| crystal | symmetry | case | functional | remark | result | measured |
|---|---|---|---|---|---|---|
| ordered W0.75Mo0.25 | Fm-3m, #225 | - | r²SCAN | - | modulus of rigidity 153 GPa; Young's modulus 395 GPa | - |
| K3GeBS5 | P-1 | temperature: 300 | Boltzmann equation in r2SCAN | - | average relative linewidth ⟨Γ/ω⟩ at 300 K from the r2SCAN phonon Boltzmann equation 9.99 % | - |
| Sr21La6O26 | Immm, #71 | (103) facet | r²SCAN | - | vacuum work function 2.66 eV | - |
| ReTeSe | F-43m, #216 | (100) facet | r2SCAN+rVV10 | - | vacuum work function 4.73 eV | - |
| Hg3V2O6 | C2/m, #12 | (010) facet | r²SCAN | - | surface energy γ 0.18 J/m2 | - |
| WCoB | Pnma, #62 | - | r²SCAN | - | E_form -0.37 eV/atom | - |
| vanadium dioxide fluoride | Cc, #9 | - | HSE06 | - | calculated smallest valence-to-conduction band separation at the same k-point 2.98 eV | - |
| HgIn2SnP4 | I-4 | - | HSE06 | - | calculated smallest valence-to-conduction band separation at the same k-point 0.80 eV; ρ 5.48 g/cm³ | - |
| LiCuCl4 | P2_1/c, #14 | - | r2SCAN+U+rVV10 | - | ρ 2.90 g/cm³; signed distance to the hull of all other phases (positive above) 68 meV atom⁻¹ | - |
| BeGaBO4 | R3 | - | r²SCAN | - | ρ 4.09 g/cm³; signed distance to the hull of all other phases (positive above) 16 meV atom⁻¹; cohesion energy 5.96 eV/atom | - |
| BaCu2O4 | Cmmm | - | an independent-particle absorption spectrum (r2SCAN+rVV10, shifted to HSE06's gap) | - | calculated optical absorption edge minus bandgap 0.53 eV; birefringence at 589 nm 0.773; refractive index at a wavelength of 589 nm 2.19 | - |
| Na8CaPd | Cmcm | - | revTPSS | - | ρ 1.60 g/cm³; density of states at the Fermi level 0.44 per eV per atom | - |
| Sr2Mg2Sb3 | C2/m, #12 | - | HSE06 | - | calculated E_gap 0.78 eV | - |
| Sr3NiO4 | Cmcm | - | r2SCAN+rVV10 | - | E_form -2.48 eV/atom | - |
| sillenite-type Bi12TiO20 | - | - | an independent-particle absorption spectrum (r2SCAN, shifted to HSE06's gap) | - | calculated optical absorption edge minus bandgap 0.40 eV; birefringence at 589 nm 0.000; refractive index at a wavelength of 589 nm 2.40 | refractive index 2.56 |
| C14 CaMg2 | - | - | r²SCAN | - | ρ(300 K) for 8 nm × 8 nm wire from r2SCAN 27.6 μΩ·cm; density × phonon-limited electrical resistivity at 300 K 21.1 μΩ cm g/cm³ | - |
| Na4Tl4Al6Si6O24BrF | P23, #195 | - | r²SCAN | - | E_form -2.75 eV/atom | - |
| Hf3Si2N3 | I4/mmm, #139 | - | PBEsol | - | modulus of rigidity 151 GPa; Young's modulus 366 GPa | - |
| Al6Sb4Te3 | R3, #146 | (21-34) facet | r2SCAN+rVV10 | may be polar | surface energy γ 0.67 J/m2 | - |
| Mg4Ta3Au5 | P4/mmm | - | r²SCAN | - | volume per atom 17.7 Å3/atom | - |
| ScTa2S6 | P-31m | - | r2SCAN+rVV10 | - | bulk elastic modulus 43 GPa | - |
| CoNi6Cu | Fm-3m, #225 | - | r²SCAN | - | bulk elastic modulus 214 GPa | - |
| Li4WO5 | I4, #79 | - | r2SCAN+U, of the electrons alone, at long wavelengths | - | Δn 0.035; RI 1.951 | - |
| rhombohedral lanthanum gallium oxide | R-3c, #167 | - | r2SCANh | - | calculated E_gap 5.44 eV | LaGaO3 (orthorhombic perovskite, Pnma): band gap 4.4 eV |
| Ag2InGaTe2Se2 | C2 | (101) surface | r²SCAN | - | surface energy γ 0.52 J/m2 | - |
| ScTi2Ru3 | P-3m1, #164 | (01-11) facet | r²SCAN | - | surface energy γ 2.63 J/m2 | - |
| LaScNi2Bi2 | P-4m2, #115 | - | r²SCAN | - | E_form -0.66 eV/atom | - |
| Zr6RuOs2 | I4/mmm | (110) surface | r²SCAN | - | surface energy γ 1.73 J/m2 | - |
| Cs8AlO4 | I-42m | - | r²SCAN | the magnetic order is undecided | magnetic moment per atom 0.05 Bohr magnetons per atom | - |
| Ta4Pd5Sn5 | I-4, #82 | - | r²SCAN | - | ρ 10.35 g/cm³; signed distance to the hull of all other phases (positive above) 145 meV atom⁻¹; cohesion energy 5.13 eV/atom | - |
| Sb3Se2 | C2/m, #12 | - | r2SCAN+rVV10 | - | E_form -0.18 eV/atom | - |
| Nb4C3N | R-3m, #166 | - | r²SCAN | - | ρ 7.84 g/cm³; signed distance to the hull of all other phases (positive above) 45 meV atom⁻¹; cohesion energy 7.44 eV/atom; density of states at the Fermi level 0.30 per eV per atom | - |